| formula | system | method | remark | result |
|---|---|---|---|---|
| InP (indium phosphide) | complex formed by a P vacancy and Si substituting for In, in its lowest form at each charge | HSE06 hybrid DFT | a charge isn't stable at this strain | shift of the defect formation energy on +1.5% hydrostatic volume change, q = +1, Fermi level pinned at the valence band maximum 130 meV; strain-induced change in formation energy of the defect in charge state +1 with the Fermi level at the valence band maximum, most favourable orientation, (001) biaxial strain of +2% 222 meV |
| Ge | complex formed by a substitutional Si impurity and a substitutional N impurity, in its lowest form at each charge | HSE06 hybrid DFT | a charge isn't stable at this strain | shift of the defect formation energy on +1.5% hydrostatic volume change, q = +1, Fermi level pinned at the valence band maximum 195 meV; strain-induced change in formation energy of the defect in charge state +1 with the Fermi level at the valence band maximum, most favourable orientation, (001) biaxial strain of -2% -278 meV; strain-induced change in formation energy of the defect in charge state +1 with the Fermi level at the valence band maximum, most favourable orientation, (001) biaxial strain of +2% 496 meV; E_form(ε = -1%) − E_form(ε = 0), uniaxial σ ∥ [110], q = +1, E_F = E_V, lowest-energy orientation -27 meV; E_form(ε = +1%) − E_form(ε = 0), uniaxial σ ∥ [110], q = +1, E_F = E_V, lowest-energy orientation 119 meV |